* VSeTe [#164], nanosheet, 3 layers thick: DFT-r2SCAN (remark: doubtful) WF 5.37 eV
* ScCu2GaO4 [#164], neutral Sc antisite on the Cu site (Sc_Cu), 32 atoms per supercell, pure elements as reference: SevenNet-0 (machine-learned potential) ΔEf -2.60 eV
* Al6As5Sb [#156], Ge atom occupying an As lattice site (Ge_As) (site 2 of 5), 1 out of 20: PBE+D3(BJ) (remark: doubtful: it includes the strain energy of another functional's geometry) ΔE_sub 1.40 eV
* Zn2Hg2S3Se [#25]: Stillinger-Weber (force field) VRH shear modulus G 22.95 GPa, Young's modulus E in the Hill approximation 62.08 GPa, frequency of the highest optical mode at Γ in the computed cell 430.3 cm-1, ν (Hill average) 0.352, polycrystalline longitudinal elastic wave velocity vl 3.984 km s⁻¹, vt (polycrystal) 1.901 km s⁻¹
* WMoSe4 [P-6m2], neutral Se-on-Mo antisite, 24-atom cell, from the pure elements: PET-OMat-S (machine-learned potential) (remark: doubtful: it includes the strain energy of another functional's geometry) ΔEf 4.77 eV
* BiSbBr6 [#5]: PBE+D3(BJ) calculated bandgap 2.28 eV
* VNi2, (001) slab, ~8 Å thick, outermost Ni replaced by Pt: DFT-PBE WF 5.08 eV
* Bi3Se4 [R-3m]: DFT-PBE average DOS within approximately ±0.2 eV of the Fermi level 0.396 states/eV per atom
* perovskite barium zirconium sulfide [#62], (001) slab, film thickness 10.4 Å: DFT-PBEsol avg. NN distance rNN 2.592 Å, separation of the film's two opposite outermost atomic planes 9.652 Å, minimum nearest-neighbour distance 2.342 Å
* wurtzite SiGe [#186], (11-20) slab, d_slab = 9.9 Å, hydrogen termination: MS2 calculated Eg (direct) 2.214 eV
* full-Heusler Co2MnGa: DFT-PBEsol average DOS within approximately ±0.2 eV of the Fermi level 0.546 states/eV per atom, mean Fermi speed 2.048 10⁵ m/s, spin polarization near the Fermi level 75.80 %, max. atomic spin moment ms 2.573 μB [experiment: ordered moment = 3 μB (L21, for Mn)]
* NiAs-type SnCu [P63/mmc]: DFT-PBE a-axis length 4.198 Å, lattice parameter c 5.067 Å, crystallographic density Dx 7.826 g/cm3, avg. NN distance rNN 2.634 Å, Cu–neighbour distance averaged over the 8 closest atoms 2.685 Å [experiment: a = 4.198, c = 5.096 Å (NiAs type, 298 K)]